Calculated properties

Ru(0001), with a quarter layer of O in hcp hollows (2×2), C atom (bonded to 3 H and C; one of 2 alike) of intact adsorbed iPrOH, coverage 0.99 per nm² | r2SCAN ΔSCF on r2SCAN+rVV10 geometries (remark: not checked against measurements) | initial-state part of the C 1s shift (relative to C bonded to 3 H and C in gaseous iPrOH, a mean over 2 such atoms, after adding the adsorbate-free surface's work function) 1.13 eV